Computed values

[GGA-PBEsol] trirutile MgBi2O6, (001) surface plane, 14.7-Å-thick slab: VBM depth below vacuum = 6.67 eV
[r²SCAN] BeAg2SnSe4 [I-4], (100) surface, 8.8 Å film: VBM depth below vacuum = 5.09 eV
[GGA-PBEsol] CsScCdCl6 [P312], (11-20) surface, 10.0 Å film: VBM depth below vacuum = 7.34 eV
[r²SCAN] IrSiTe [P21/c], (100) surface plane, 17.3-Å-thick slab: VBM depth below vacuum = 5.31 eV
[HSE] BaNCOI [Pnma], (001) surface plane, 17.7-Å-thick slab: VBM depth below vacuum = 6.37 eV
[HSE] SnSi6C [Cm], (010) surface plane, 3.6-Å-thick slab: VBM depth below vacuum = 5.06 eV
[mBEEF] Al5P3As2 [Cm], (010) surface, 7.8 Å film: VBM depth below vacuum = 6.09 eV
[r2SCAN+D3(BJ)-ATM] NaBC [P63/mmc], (11-20) surface plane, 4.2-Å-thick slab: VBM depth below vacuum = 3.36 eV
[HSE] YScN2 [I41/amd], (001) surface plane, 9.3-Å-thick slab: VBM depth below vacuum = 3.70 eV
[WC] CuAlSeTe [Cc], (010) surface, 12.2 Å film: VBM depth below vacuum = 5.06 eV
[r²SCAN] Sn3Se3S, neutral Se_Sn (next to 2 S and 2 Se) in a sheet, 28-atom simulation cell (remark: doubtful): VBM depth below vacuum = 5.18 eV
[TM] Sn2Se3 [R-3c], (0001) surface, 6.5 Å film: VBM depth below vacuum = 5.01 eV
[SOGGA] NiSnO3 [R-3], (0001) surface plane, 9.2-Å-thick slab: VBM depth below vacuum = 5.05 eV
[optB88-vdW] SrGeN2 [P21/c], (001) surface, 5.2 Å film: VBM depth below vacuum = 3.50 eV
[GGA-PBEsol] CsBeF3 [P212121], (001) surface plane, 6.5-Å-thick slab: VBM depth below vacuum = 7.12 eV
[sX-LDA] MgCuP [P4/nmm], (001) surface plane, 12.2-Å-thick slab: VBM depth below vacuum = 3.56 eV
[r²SCAN] CoPS [Pmn21], (110) surface, 13.3 Å film: VBM depth below vacuum = 5.09 eV
[r²SCAN] GaSe, nanosheet: VBM depth below vacuum = 6.04 eV
[HISS+SOC] Mg2Zn3Se2Te3 [R3m], (11-20) surface plane, 6.4-Å-thick slab: VBM depth below vacuum = 6.05 eV
[HISS] Sr2Sn3O8 [C2/m], (110) surface plane, 5.6-Å-thick slab: VBM depth below vacuum = 6.97 eV
[SG4] BaHfS3 [Pnma], (001) surface, 10.4 Å film (remark: doubtful: the cells may differ in a second way, such as a distortion that only some of them made, so their differences needn't come from the stated change): VBM depth below vacuum = 5.69 eV
[HSE] UPb2TeO8 [P21/c], (001) surface, 7.9 Å film: VBM depth below vacuum = 6.68 eV
[r²SCAN] NaLi2LaP2 [P-3m1], (11-20) surface plane, 8.6-Å-thick slab: VBM depth below vacuum = 3.81 eV
[HISS] K2CdO2 [Pbcn], (010) surface plane, 12.3-Å-thick slab: VBM depth below vacuum = 4.55 eV
[r2SCAN+rVV10] Rb4NiO4 [C2/m], (010) surface plane, 6.3-Å-thick slab: VBM depth below vacuum = 1.30 eV
[rev-vdW-DF2] Sb2SeTe2 [C2/m], nanosheet, number of layers: 2: VBM depth below vacuum = 5.10 eV
[optB88-vdW] AlBAs2 [R3m], (11-20) surface, 3.7 Å film: VBM depth below vacuum = 5.51 eV
[HISS] BaZnO2 [Pna21], (100) surface plane, 9.5-Å-thick slab: VBM depth below vacuum = 3.94 eV
[HISS] SiS2, film with its surfaces parallel to the (010) planes, roughly 12 Å in thickness, outermost S sites occupied by Te: VBM depth below vacuum = 6.63 eV
[r²SCAN] Ga5P4Sb [I-4], (100) surface plane, 8.8-Å-thick slab: VBM depth below vacuum = 4.94 eV
[HSE] Mn2Sn3O8 [C2/m], (100) surface plane, 10.0-Å-thick slab: VBM depth below vacuum = 5.77 eV
[SCAN] Bi4S5Se [C2/m], (010) surface plane, 8.1-Å-thick slab: VBM depth below vacuum = 5.55 eV